1. amorphous Hf58Si30Sr12 oxynitride with 43% N: DFT (r2SCAN) (remark: a learned potential made the glass) low-frequency dielectric constant 18.3
2. a-Ti0.75Nb0.15Al0.1O2.025: DFT (r2SCAN) (remark: a learned potential made the glass) low-frequency dielectric constant 27.2
3. a-Zn0.69Zr0.19In0.12O1.25: DFT (r2SCAN) (remark: a learned potential made the glass) low-frequency dielectric constant 16.7
4. a-La0.57Zr0.29Hf0.14O1.715: DFT (r2SCAN) (remark: a learned potential made the glass) low-frequency dielectric constant 23.9
5. a-Hf0.88Ta0.12O2.06: DFT (r2SCAN) (remark: a learned potential made the glass) low-frequency dielectric constant 20.1
6. a-Nb0.4Si0.32Ti0.28O2.2: DFT (r2SCAN) (remark: a learned potential made the glass) low-frequency dielectric constant 14.4
7. a-Zn0.72In0.28O1.14: DFT (r2SCAN) (remark: a learned potential made the glass) low-frequency dielectric constant 14.0
8. a-B0.6Si0.4O1.7: DFT (r2SCAN) (remark: a learned potential made the glass) low-frequency dielectric constant 3.58